Calculations on the (11-20) surface of EuCdPb in P63mc (5.0 Å film) with DFT-PBEsol yield a net magnetic moment μ of 2.34 μ_B/atom. Calculations on the FeIr2(11-20) surface in P-3m1, No. 164 (thickness t = 6.7 Å) with DFT-HSE06 yield a net magnetic moment μ of 1.40 μ_B/atom. With DFT-r2SCAN, we obtain for the (110) surface of Zr4CoAg in P4/mmm (4.5 Å film) a net magnetic moment μ of 0.17 μ_B/atom. Calculations on a sheet of CrSeBr in P3m1, No. 156 (N = 2 layers) with rVV10 yield a net magnetic moment μ of 1.00 μ_B/atom. With optPBE-vdW, we obtain for the Ba3MnN3(0001) surface in P63/m, No. 176 (thickness t = 13.6 Å) a net magnetic moment μ of 0.12 μ_B/atom. With DFT (LDA), we obtain for the FeNi5(110) surface in P4/mmm, No. 123 (thickness t = 3.5 Å) a net magnetic moment μ of 1.07 μ_B/atom. Calculations on the CoNiCu2(11-20) surface in R-3m, No. 166 (thickness t = 7.4 Å) with HISS (remark: doubtful: the cells may be in different spin or electronic states, so their differences needn't come from the stated change) yield a net magnetic moment μ of 0.73 μ_B/atom. Calculations on the (100) surface of LaCoAs2 in P4/nmm (11.7 Å film) with DFT-PBEsol yield a net magnetic moment μ of 0.00 μ_B/atom. Calculations on Ag2Cr2SiS6 in C2/m with HSE12 (remark: not the ground state) yield a net magnetic moment μ of 0.55 μ_B/atom. With DFT-r2SCAN, we obtain for FePt5Zn4 in P4/mmm, No. 123 a net magnetic moment μ of 0.37 μ_B/atom. Calculations on the MnFe2Ga(110) surface in Fm-3m, No. 225 (thickness t = 4.0 Å) with DFT-r2SCAN (remark: not the ground state) yield a net magnetic moment μ of 1.99 μ_B/atom. With DFT-r2SCAN, we obtain for the Co4NiCu2(11-20) surface in R3m, No. 160 (thickness t = 4.9 Å) a net magnetic moment μ of 1.22 μ_B/atom.